First-principles data

compound; space group; system; theory; average electron effective mass [m_e]
AsFBr₂; Cm; -; DFT-LDA; 0.63
lanthanum oxyorthosilicate; C2/c; +3% biaxial strain in the (001) plane, other dimensions held; r2SCAN meta-GGA; 0.75
La₂CCl₂; P3̄m1; -; HSE06+D3(BJ); 0.51
alpha-UCdO₄; -; +1.5% biaxial strain in the (0001) plane; r2SCAN meta-GGA; 3.39
C₁₀H₈BrAs₃O₂; P2₁/m; -; rVV10; 3.10
InSH; Pm; -2% uniaxial strain along [001]; HSE06+D3; 0.32
Sb₄TeSe₃I₄; P3m1; -; DFT-LDA; 0.53
Sc₄TeSe₅; C2; +3.6% uniaxial strain along [100], other dimensions held; HSE06 hybrid DFT; 1.11